* O-transfer step from adsorbed MoOCl3 to the Mo(321) surface, MoOCl3* → MoCl3* + O*: rev-vdW-DF2 (remark: it probably has a faster way to split; a reactant or product has no intact minimum; further bonds break past the saddle) dTS(Mo-O), breaking bond 2.69 angstrom, absolute value of the transition-state imaginary frequency, frozen slab 156 cm^-1, q_ads(TS), net Bader charge -2.14 e, zero-point energy correction to the forward activation energy -0.03 eV